First-principles data

With MVS, we obtain for Al1 In1 Mg1 O6 Sn1 in #146 (remark: doubtful) a hole mass (harmonic mean over directions) of 1.773 m_e.
With HISS, we obtain for Ta3Hf2W3 in Immm a calculated band gap of 0.0 eV.
With HSE06, we obtain for Al1 In2 P3 in #12 (+2.25% biaxial strain in the (001) plane, other dimensions held) a density of states within about 0.2 eV of the Fermi level of 0.255 states/eV per atom.
With r2SCAN+D3(BJ), we obtain for Se6 Ti2 Zr1 in #12 (+2% biaxial strain in the (001) plane) a density of states within about 0.2 eV of the Fermi level of 0.105 states/eV per atom, an energy relative to the unstrained cell of 3.424 meV/atom and a mean in-plane stress, positive in tension of 1.264 GPa.